Calculated properties

GGA-PBEsol predicts that a sheet of NiSe2 has a lattice constant a of 3.486 Å and a distance between the outermost atomic planes of 2.447 Å.

DFT-LDA gives AuRb4Br2Cl [P2/m] a bulk modulus B_0 of 21 GPa.

r²SCAN-L predicts that a neutral Rh-on-Cu antisite defect in copper rhodium fluoride CuRhF6 [R-3] (32-atom cell) has a net μ_spin per cell of 6 μB and a max. atomic spin moment m_s of 0.882 μB.

B3LYP gives Si2As2O [Cmc2_1] an absorption edge at α = 10 μm⁻¹ of 3.549 eV, an optical reflectivity at a wavelength of 589 nm of 23.20 %, a refractive index at 589 nm of 2.858, an Im(ñ) at 589 nm of 0.000, a refractive index at 193 nm of 2.319 and an Im(ñ) at 193 nm of 2.243.